Computed values

With GGA-PBEsol, we obtain for Er-doped m-Hf$_{0.5}$Zr$_{0.5}$O$_2$ (P21/c), 6.25 cat% Er, with 1.56% compensating O vacancies (stress-free, Hf$_{15}$Zr$_{15}$Er$_2$O$_{63}$ SQS supercell, one configuration) (remark: not checked against measurements) a smallest pseudocubic lattice constant of 5.144 Å, a middle pseudocubic lattice parameter of 5.198 Å and a longest edge of the pseudocubic cell of 5.307 Å.

With HSE06, we obtain for substitutional Au on the Mo site in 2H-MoS$_2$ (remark: a charge may not be stable; a lower state may be missing) a lowest charge state that is stable of -2 e.

With r²SCAN, we obtain for interstitial La in amorphous Al$_2$SiO$_5$ (in the 0 charge state, mean over the most stable site of each cell) (remark: this method missed its lab check; a learned potential made the glass; charge or spin leaves the guest in some cells) a d$_{NN}$ of La of 2.38 Å.

With r²SCAN, we obtain for substitutional Ti on the Si site paired with a C vacancy defect in 4H-CSi (hk configuration, C(h) and Si(k) sites, total magnetic moment 1 μ_B for q = +1 and 0 μ_B for q = 0) (remark: the spin is unsure; a lower electronic state was found; such barriers missed their lab check, and real ones can be far lower) a Marcus activation energy for electron capture by the defect in charge state +1 of 0.84 eV, a ΔE$_b$ for hole capture, q = 0 (classical, from potential energy curves along the configuration coordinate) of 0.23 eV and a hole capture barrier from Marcus theory (initial charge state 0) of 0.21 eV.